Calculated properties

When the gas-phase oxidative addition NbHCp2 + Si2H6 → NbH(SiH3)2Cp2 is calculated with PBE0-D3(BJ) on a saddle from the learned potential OrbMol-v2 (remark: not checked against measurements; DFT didn't confirm this saddle), the relative electronic energy of the TS, triplet path, referenced to infinitely separated reactants is 73.9 kJ/mol.
When the gas-phase ligand exchange MoH(O)2Cl + AlH3 → MoH2(O)2 + AlH2Cl is calculated with PW6B95-D3(BJ) on a saddle from the learned potential OrbMol-v2 (remark: not checked against measurements; DFT didn't confirm this saddle), the relative electronic energy of the singlet TS for step 2 of 2 (separated reactants taken as zero) is -126.5 kJ/mol.
We ran PBE0-D3(BJ) on a saddle from the learned potential OrbMol-v2 on the gas-phase ligand exchange Ni(Me-amd)2 + BH3 → NiH(Me-amd) + BH2N(C(CH3)(NCH3))(CH3) (Me-amd: N,N'-dimethylacetamidinate) (remark: not checked against measurements; DFT didn't confirm this saddle) and found that its electronic energy of the transition state for step 2 of 2 with respect to the separated reactants, triplet pathway is -78.5 kJ/mol.
We ran PW6B95-D3(BJ) on a saddle from the learned potential OrbMol-v2 on the gas-phase protolysis TaH3Cp2 + HBr → TaH3CpBr + CpH (remark: not checked against measurements; DFT didn't confirm this saddle) and found that its relative electronic energy of the singlet TS for step 1 of 2 (separated reactants taken as zero) is 103.5 kJ/mol and its relative electronic energy of the singlet TS for step 2 of 2 (separated reactants taken as zero) is 132.2 kJ/mol.